First-principles data

formula; space group; theory; remark; result
MgZnSnO4; Imma, #74; r2SCAN; -; "lattice thermal conductivity along a at 300 K by the Boltzmann equation in r2SCAN 18.70 W/(m K); lattice thermal conductivity along b at 300 K by the Boltzmann equation in r2SCAN 24.04 W/(m K); lattice thermal conductivity along c at 300 K by the Boltzmann equation in r2SCAN 17.37 W/(m K); free path beyond which half of the heat is carried at 300 K by the Boltzmann equation in r2SCAN 137.1 nm; mean lattice thermal conductivity with one isotope of each element at 300 K by the Boltzmann equation in r2SCAN 20.68 W/(m K); share of the heat-carrying phonons' scattering that is by four-phonon collisions at 300 K by the Boltzmann equation in r2SCAN 3.8 %"
Y2BeAlBO7; P21; r2SCAN; -; "lattice thermal conductivity along a at 300 K by the Boltzmann equation in r2SCAN 6.11 W/(m K); lattice thermal conductivity along b at 300 K by the Boltzmann equation in r2SCAN 5.84 W/(m K); lattice thermal conductivity along c at 300 K by the Boltzmann equation in r2SCAN 5.25 W/(m K); free path beyond which half of the heat is carried at 300 K by the Boltzmann equation in r2SCAN 64.0 nm; mean lattice thermal conductivity with one isotope of each element at 300 K by the Boltzmann equation in r2SCAN 5.75 W/(m K); share of the heat-carrying phonons' scattering that is by four-phonon collisions at 300 K by the Boltzmann equation in r2SCAN 5.8 %"
CuGa2AsSe2; I-4m2, #119; r2SCAN; -; "lattice thermal conductivity along a at 300 K by the Boltzmann equation in r2SCAN 10.79 W/(m K); lattice thermal conductivity along b at 300 K by the Boltzmann equation in r2SCAN 10.79 W/(m K); lattice thermal conductivity along c at 300 K by the Boltzmann equation in r2SCAN 7.16 W/(m K); free path beyond which half of the heat is carried at 300 K by the Boltzmann equation in r2SCAN 123.1 nm; mean lattice thermal conductivity with one isotope of each element at 300 K by the Boltzmann equation in r2SCAN 9.72 W/(m K); share of the heat-carrying phonons' scattering that is by four-phonon collisions at 300 K by the Boltzmann equation in r2SCAN 13.1 %"
CdRh2O4; Fd-3m; r2SCAN; -; "lattice thermal conductivity along a at 300 K by the Boltzmann equation in r2SCAN 25.14 W/(m K); lattice thermal conductivity along b at 300 K by the Boltzmann equation in r2SCAN 25.14 W/(m K); lattice thermal conductivity along c at 300 K by the Boltzmann equation in r2SCAN 25.14 W/(m K); free path beyond which half of the heat is carried at 300 K by the Boltzmann equation in r2SCAN 117.6 nm; mean lattice thermal conductivity with one isotope of each element at 300 K by the Boltzmann equation in r2SCAN 25.45 W/(m K); share of the heat-carrying phonons' scattering that is by four-phonon collisions at 300 K by the Boltzmann equation in r2SCAN 4.4 %"
Mg2HgCdTe4; I-42m; r2SCAN+rVV10; -; "lattice thermal conductivity along a at 300 K by the Boltzmann equation in r2SCAN 1.81 W/(m K); lattice thermal conductivity along b at 300 K by the Boltzmann equation in r2SCAN 1.81 W/(m K); lattice thermal conductivity along c at 300 K by the Boltzmann equation in r2SCAN 1.26 W/(m K); free path beyond which half of the heat is carried at 300 K by the Boltzmann equation in r2SCAN 32.2 nm; mean lattice thermal conductivity with one isotope of each element at 300 K by the Boltzmann equation in r2SCAN 1.65 W/(m K); share of the heat-carrying phonons' scattering that is by four-phonon collisions at 300 K by the Boltzmann equation in r2SCAN 28.3 %"
MgGaAlS4; I-4, #82; r2SCAN+rVV10; -; "lattice thermal conductivity along a at 300 K by the Boltzmann equation in r2SCAN 9.84 W/(m K); lattice thermal conductivity along b at 300 K by the Boltzmann equation in r2SCAN 9.84 W/(m K); lattice thermal conductivity along c at 300 K by the Boltzmann equation in r2SCAN 13.42 W/(m K); free path beyond which half of the heat is carried at 300 K by the Boltzmann equation in r2SCAN 89.5 nm; mean lattice thermal conductivity with one isotope of each element at 300 K by the Boltzmann equation in r2SCAN 11.20 W/(m K); share of the heat-carrying phonons' scattering that is by four-phonon collisions at 300 K by the Boltzmann equation in r2SCAN 6.0 %"
Al4SnO8; C2/m, #12; r2SCAN; -; "lattice thermal conductivity along a at 300 K by the Boltzmann equation in r2SCAN 14.01 W/(m K); lattice thermal conductivity along b at 300 K by the Boltzmann equation in r2SCAN 30.85 W/(m K); lattice thermal conductivity along c at 300 K by the Boltzmann equation in r2SCAN 17.06 W/(m K); free path beyond which half of the heat is carried at 300 K by the Boltzmann equation in r2SCAN 50.3 nm; mean lattice thermal conductivity with one isotope of each element at 300 K by the Boltzmann equation in r2SCAN 21.25 W/(m K); share of the heat-carrying phonons' scattering that is by four-phonon collisions at 300 K by the Boltzmann equation in r2SCAN 3.6 %"
HfAsTe; Immm, #71; r2SCAN; "without scattering by electrons; metallic, and in good metals electrons carry most of the heat; the lattice part leaves out scattering by electrons, so may be too high"; "lattice thermal conductivity along a at 300 K by the Boltzmann equation in r2SCAN 13.28 W/(m K); lattice thermal conductivity along b at 300 K by the Boltzmann equation in r2SCAN 13.92 W/(m K); lattice thermal conductivity along c at 300 K by the Boltzmann equation in r2SCAN 9.72 W/(m K); mean lattice thermal conductivity with one isotope of each element at 300 K by the Boltzmann equation in r2SCAN 12.93 W/(m K); lattice thermal conductivity in r2SCAN at 300 K in the best direction 13.92 W/(m K)"
MgZnTeS; R3m, #160; r2SCAN+rVV10; -; "lattice thermal conductivity along a at 300 K by the Boltzmann equation in r2SCAN 17.48 W/(m K); lattice thermal conductivity along b at 300 K by the Boltzmann equation in r2SCAN 17.48 W/(m K); lattice thermal conductivity along c at 300 K by the Boltzmann equation in r2SCAN 11.49 W/(m K); free path beyond which half of the heat is carried at 300 K by the Boltzmann equation in r2SCAN 87.7 nm; mean lattice thermal conductivity with one isotope of each element at 300 K by the Boltzmann equation in r2SCAN 16.31 W/(m K); share of the heat-carrying phonons' scattering that is by four-phonon collisions at 300 K by the Boltzmann equation in r2SCAN 15.1 %"
CdRuO4; P2/c; r2SCAN; without scattering by spins; "lattice thermal conductivity along a at 300 K by the Boltzmann equation in r2SCAN 1.93 W/(m K); lattice thermal conductivity along b at 300 K by the Boltzmann equation in r2SCAN 1.22 W/(m K); lattice thermal conductivity along c at 300 K by the Boltzmann equation in r2SCAN 3.95 W/(m K); mean lattice thermal conductivity with one isotope of each element at 300 K by the Boltzmann equation in r2SCAN 2.38 W/(m K); lattice thermal conductivity in its best direction at 300 K by the Boltzmann equation in r2SCAN 3.95 W/(m K)"
SrGd2O4; Pnma, #62; r2SCAN; without scattering by spins; "lattice thermal conductivity along a at 300 K by the Boltzmann equation in r2SCAN 2.16 W/(m K); lattice thermal conductivity along b at 300 K by the Boltzmann equation in r2SCAN 5.03 W/(m K); lattice thermal conductivity along c at 300 K by the Boltzmann equation in r2SCAN 2.06 W/(m K); mean lattice thermal conductivity with one isotope of each element at 300 K by the Boltzmann equation in r2SCAN 3.10 W/(m K); lattice thermal conductivity in its best direction at 300 K by the Boltzmann equation in r2SCAN 5.03 W/(m K)"
Ca3Al2P4; C2/c; r2SCAN+rVV10; -; "lattice thermal conductivity along a at 300 K by the Boltzmann equation in r2SCAN 3.43 W/(m K); lattice thermal conductivity along b at 300 K by the Boltzmann equation in r2SCAN 3.24 W/(m K); lattice thermal conductivity along c at 300 K by the Boltzmann equation in r2SCAN 2.72 W/(m K); free path beyond which half of the heat is carried at 300 K by the Boltzmann equation in r2SCAN 29.3 nm; mean lattice thermal conductivity with one isotope of each element at 300 K by the Boltzmann equation in r2SCAN 3.14 W/(m K); share of the heat-carrying phonons' scattering that is by four-phonon collisions at 300 K by the Boltzmann equation in r2SCAN 12.5 %"
Ba3Sn2O7; I4/mmm; r2SCAN; -; "lattice thermal conductivity along a at 300 K by the Boltzmann equation in r2SCAN 6.26 W/(m K); lattice thermal conductivity along b at 300 K by the Boltzmann equation in r2SCAN 6.26 W/(m K); lattice thermal conductivity along c at 300 K by the Boltzmann equation in r2SCAN 3.35 W/(m K); free path beyond which half of the heat is carried at 300 K by the Boltzmann equation in r2SCAN 34.5 nm; mean lattice thermal conductivity with one isotope of each element at 300 K by the Boltzmann equation in r2SCAN 5.32 W/(m K); share of the heat-carrying phonons' scattering that is by four-phonon collisions at 300 K by the Boltzmann equation in r2SCAN 9.1 %"
clinopyroxene zinc metasilicate; C2/c, #15; r2SCAN; -; "lattice thermal conductivity along a at 300 K by the Boltzmann equation in r2SCAN 2.27 W/(m K); lattice thermal conductivity along b at 300 K by the Boltzmann equation in r2SCAN 2.07 W/(m K); lattice thermal conductivity along c at 300 K by the Boltzmann equation in r2SCAN 5.01 W/(m K); free path beyond which half of the heat is carried at 300 K by the Boltzmann equation in r2SCAN 7.6 nm; mean lattice thermal conductivity with one isotope of each element at 300 K by the Boltzmann equation in r2SCAN 3.36 W/(m K); share of the heat-carrying phonons' scattering that is by four-phonon collisions at 300 K by the Boltzmann equation in r2SCAN 16.7 %"
Ba4Bi2O; I4mm; r2SCAN; -; "lattice thermal conductivity along a at 300 K by the Boltzmann equation in r2SCAN 1.47 W/(m K); lattice thermal conductivity along b at 300 K by the Boltzmann equation in r2SCAN 1.47 W/(m K); lattice thermal conductivity along c at 300 K by the Boltzmann equation in r2SCAN 0.71 W/(m K); free path beyond which half of the heat is carried at 300 K by the Boltzmann equation in r2SCAN 14.0 nm; mean lattice thermal conductivity with one isotope of each element at 300 K by the Boltzmann equation in r2SCAN 1.22 W/(m K); share of the heat-carrying phonons' scattering that is by four-phonon collisions at 300 K by the Boltzmann equation in r2SCAN 14.0 %"
Al4Bi3As; P-43m, #215; r2SCAN+rVV10; -; "lattice thermal conductivity along a at 300 K by the Boltzmann equation in r2SCAN 17.81 W/(m K); lattice thermal conductivity along b at 300 K by the Boltzmann equation in r2SCAN 17.81 W/(m K); lattice thermal conductivity along c at 300 K by the Boltzmann equation in r2SCAN 17.81 W/(m K); free path beyond which half of the heat is carried at 300 K by the Boltzmann equation in r2SCAN 224.8 nm; mean lattice thermal conductivity with one isotope of each element at 300 K by the Boltzmann equation in r2SCAN 17.81 W/(m K); share of the heat-carrying phonons' scattering that is by four-phonon collisions at 300 K by the Boltzmann equation in r2SCAN 20.0 %"